First-principles data

Crystal; Symmetry; Case; Method; Result
MgIr2Ga; P4/mmm, #123; under biaxial strain of -1.5% in the (100) plane; PET-OMAD-S (machine-learned potential); mean atomic volume 13.7 Å³ per atom
FrK4Br5; Immm, #71; -; r²SCAN; theoretical E_gap 4.65 eV
SrNiSeO6; P312, #149; fixed SrNiTeO6 cell; r²SCAN; "mean nearest-neighbour distance 1.915 Å; average distance from the Se site to its 6 nearest neighbors 1.823 Å"
SrCoIn2; Cmcm; -; HSE; formation energy from the elements 0.00 eV atom⁻¹
Ti2GeN; P63/mmc; -; SevenNet-l3i5 (machine-learned potential); compression modulus 161 GPa
Al5AsSb4; Imm2, #44; at 1 GPa; HSE; theoretical E_gap 1.55 eV
CuInSiGeO6; R3, #146; -; GGA-PBEsol; compression modulus 187 GPa
Cd2Zn3SSe4; R3m; -; HSE; mean atomic volume 24.7 Å³ per atom